DFT results

Mo substituting for Ru at the coincidence interface of RuAl(110) with Si-terminated 3C-SiC(111), optimal segregation site, A = 1.64 nm² per solute, coincidence lattice of 13:20 surface meshes, azimuthal rotation 16.1°, SiC strained by 0.8% and -1.3% by r²SCAN (remark: an idealized interface, with no sites tried inside the SiC; the host has moments that may be an artifact) -> Voronoi volume of the Mo solute 14.8 Å3